[PET-OMat-S (machine-learned potential)] C7Si2Ti2W3 [R3m]: lowest ω_opt(Γ) (< 0 if imaginary) = 28.36 cm^-1
[r2SCAN] Ag4ScSr2YZn4 [C2/m]: ρ_calc = 6.078 g/cm³, average nearest-neighbor distance ⟨d_NN⟩ = 2.817 Å, a-axis lattice constant = 17.05 Å, b = 4.573 Å, lattice constant c = 7.929 Å, angle between the a and c axes of the conventional cell = 117.7 °
[HSE06] CaLu2O4 [Fd-3m]: Poisson's ratio (Voigt–Reuss–Hill average) = 0.315, longitudinal acoustic velocity (polycrystalline average) = 5.281 km/s, polycrystalline transverse sound velocity = 2.747 km/s, elastic Debye temperature θ_D = 370.5 K
[WC] AlO3Sc [R-3c]: directionally averaged hole effective mass (harmonic mean) = 0.915 mₑ